crystal  functional  remark  reaction energy relative to isolated adsorbed species, without coadsorbate interactions [eV]
reaction Ta((CH3)3CN)(N(CH3)2)* → Ta((CH3)3CN)* + N(CH3)2* on Al-terminated Al3Ta(110)  optB88-vdW//rev-vdW-DF2  this method puts whole depositions too far uphill  0.66